First-principles data

Task: estimate the rev-vdW-DF2 result for the band of the O-H stretch of OH bonded to Hf (the 3rd highest in wavenumber of 3 such; one mode per cell) at the reacting site after the step O-HfCl(OH)2* + H2O → O-Hf(OH)3* + HCl (earlier: HfCl4 binds at O-H and loses Cl as HCl, then H2O replaces the grafted group's Cl with OH, releasing HCl (twice)) on (101) surface of α-cristobalite SiO₂ with 4.9 Q³ silanols/nm² (simulation cell of 1.6 nm²) (remark: not checked against measurements; the product may have lower forms).
Answer: IR intensity per cell with the field normal to the surface 20 km/mol